the aqueous cleavage of the Si-N bond of Si(OH)3-NH2 (a cluster model of silicon nitride) by H2F3⁻, 3 further explicit waters, etchant at 1 mol/L, associative path
functional: DLPNO-CCSD(T)/CBS//B3LYP-D4 plus ωB97M-V/SMD solvation
remark: this method missed its lab check; ωB97M-V's Si-N barriers are far below those from measured etch rates
largest free energy barrier at 25 °C measured from the reactants or any preceding minimum: 24.5 kJ/mol
log10 of the Eyring rate constant per bond (s⁻¹) at 25 °C and 1 M etchant: 8.5

reaction of the Cl⁻ anion with Ga(OH)$_2$(H$_2$O)–NHGa(OH)$_2$(H$_2$O) (model compound for GaN) that cleaves the Ga–N linkage in water, 3 added explicit waters, c(etchant) = 1 mol/L, via initial addition of the new group to the metal
functional: ωB97M-V/SMD//B3LYP-D4
remark: this method missed its lab check; the metal has fewer neighbors than in many solids, so may react far more easily than its film; the metal may hold too few waters; ωB97M-V's barriers on metals are below measured ones; forms with a further bridge, which can be much lower, were left out
largest free energy barrier at 25 °C measured from the reactants or any preceding minimum: 53.3 kJ/mol
log10 of the Eyring rate constant per bond (s⁻¹) at 25 °C and 1 M etchant: 3.5

the aqueous cleavage of the Ga-O bond of GaF2(H2O)-OGa(OH)2(H2O) (a cluster model of Ga2O3) by H3PO4, 3 further explicit waters, etchant at 1 mol/L, a path on which the metal first binds the new group
functional: ωB97M-V/C-PCM//B3LYP-D4
remark: this method missed its lab check; the metal has fewer neighbors than in many solids, so may react far more easily than its film; the metal may hold too few waters; ωB97M-V's barriers on metals are below measured ones; forms with a further bridge, which can be much lower, were left out
largest free energy barrier at 25 °C measured from the reactants or any preceding minimum: 53.7 kJ/mol
log10 of the Eyring rate constant per bond (s⁻¹) at 25 °C and 1 M etchant: 3.4

aqueous etch step in which H2O, aided by the H$_2$PO$_4$⁻ ion, breaks the Si-O bond of the SiO$_2$ model cluster Si(OH)$_3$-OSi(OH)$_3$, 3 additional explicit water molecules, 1 M etchant, associative mechanism
functional: ωB97M-V/C-PCM//B3LYP-D4
remark: this method missed its lab check
largest free energy barrier at 25 °C measured from the reactants or any preceding minimum: 69.9 kJ/mol
log10 of the Eyring rate constant per bond (s⁻¹) at 25 °C and 1 M etchant: 0.5